Computed values

formula  system  theory  remark  ²⁹Si isotropic hyperfine coupling constant [MHz]  axial component b of the ²⁹Si hyperfine tensor (A∥ = a + 2b) [MHz]
c-silicon  B_{Si}-Cᵢ complex, charge 0, spin 1/2, about C2v symmetry, nucleus: Si with 4 Si at 2.35 to 2.36 Å, 5.41 Å from the atom with the most spin, mean of 4 alike  DD-PBE0 on HSE06 geometries  the isotropic part lacks core polarization  -12.1  -1.01